{"formula": "Cu2CdGeTe2S2", "sg": "C2", "xc": "DFT-HSE06", "calculated E_gap [eV]": 1.09}
{"formula": "Ta3Al", "sg": "Cmcm", "xc": "DFT-r2SCAN", "net magnetic moment μ [Bohr magnetons per atom]": 0.00}
{"formula": "CaCN2", "sg": "R-3m", "case": "start: r²SCAN", "xc": "G₀W₀@r2SCAN", "minimum direct band gap Eg (G0W0 on r2SCAN) [eV]": 6.58, "offset of the smallest direct gap above the band gap in G0W0 starting from r2SCAN [eV]": 0.68}
{"formula": "PrCu3Ga2", "sg": "Cmmm", "case": "(110) face", "xc": "RPBE", "N adsorption energy (RPBE) [eV]": -0.49}
{"formula": "Rh6TlSb4", "sg": "P-6m2", "xc": "DFT-r2SCAN", "ΔEf [eV atom⁻¹]": -0.36}
{"formula": "Sc6Os7Al16", "sg": "Fm-3m", "xc": "r2SCAN+rVV10", "net magnetic moment μ [Bohr magnetons per atom]": 0.00}
{"formula": "ScMgNi", "sg": "Cmcm", "xc": "derived from r2SCAN, and from the RPA on the lowest face (on RPBE's orbitals, with r2SCAN's relaxation)", "shear modulus–atomic spacing product normalised to the RPA surface energy γ_RPA": 8.95}
{"formula": "CoNiGa2", "sg": "P4/mmm", "case": "(110) face, slab: large", "xc": "RPBE", "C adsorption energy (RPBE) [eV]": 2.829}
{"formula": "Cu12AuO4(PO4)3", "sg": "Cm", "xc": "DFT-r2SCAN", "remark": "the magnetic order is undecided", "largest local moment [μB]": 0.43, "volume magnetization μ0M [T]": 0.12, "energy of the lowest non-ferromagnetic order relative to the ferromagnetic state [meV per magnetic atom]": 0.0}
{"formula": "La3GaO6", "sg": "Cmc21", "xc": "r2SCAN+rVV10", "average volume per atom [Å³ per atom]": 15.7}
{"formula": "Bi(TeO3)I", "sg": "P21/c", "xc": "DFT-HSE06", "calculated smallest direct band-gap energy Eg,dir [eV]": 3.38}
{"formula": "ZrFe3Ge2", "sg": "P63/mmc", "xc": "DFT-r2SCAN", "γ (most stable face and termination) [J m-2]": 1.27, "work function ϕ of the energetically favoured termination of the easiest-to-form crystal face [eV]": 4.91}
{"formula": "YAlN2", "sg": "Pna21", "xc": "HSE06 with spin-orbit coupling where it matters, over all directions", "average electron effective mass [m0]": 0.85}
{"formula": "Zn3BeSe4", "sg": "P-43m", "case": "palladium on the zinc site", "xc": "r2SCAN, against HSE06's band edges", "EC − ED [eV]": 2.48, "energy of the defect's acceptor level (E_VBM = 0) [eV]": 1.38, "deepest defect level measured from the nearest band edge [eV]": 1.38}
{"formula": "Hg2CdTeSe2", "sg": "Cmc21", "xc": "DFT-HSE06", "calculated smallest direct band-gap energy Eg,dir [eV]": 0.45, "calculated Eg^SOC [eV]": 0.28}
{"formula": "Y3Mg2CrS8", "sg": "R-3m", "xc": "DFT-r2SCAN", "calculated E_gap [eV]": 1.65}
{"formula": "double perovskite La2MgRuO6", "xc": "DFT-r2SCAN", "K0 [GPa]": 157}
{"formula": "La2Co2Ga", "sg": "Immm", "xc": "DFT-r2SCAN", "D_calc [g/cc]": 7.30, "formation energy ΔEcp relative to the most competing phases [meV atom⁻¹]": 112, "E_coh [eV atom⁻¹]": 4.23, "density of states at the Fermi level [per eV per atom]": 0.59}
{"formula": "PtPb2", "sg": "I4/mcm", "xc": "DFT-r2SCAN", "G-modulus [GPa]": 16, "Young's modulus [GPa]": 45}
{"formula": "FeRh2Te4", "sg": "C2/m", "xc": "r2SCAN+rVV10", "exfoliation energy (E_exf) [meV Å⁻²]": 26.5}
{"formula": "SmInS3", "sg": "Pnma", "xc": "DFT-HSE06", "remark": "4f levels left out", "calculated smallest direct band-gap energy Eg,dir [eV]": 1.92, "calculated Eg^SOC [eV]": 1.67}
{"formula": "TlCu11Nb4Te16", "sg": "I-42m", "xc": "HSEsol", "net magnetic moment μ [Bohr magnetons per atom]": 0.00}
{"formula": "Ta4Nb4Ru", "sg": "I4/mmm", "case": "(631) surface", "xc": "DFT-r2SCAN", "E_vac − EF [eV]": 3.83}
{"formula": "L12 TaRh3", "sg": "Pm-3m", "case": "(110) surface", "xc": "DFT-r2SCAN", "specific surface energy [J m-2]": 2.89}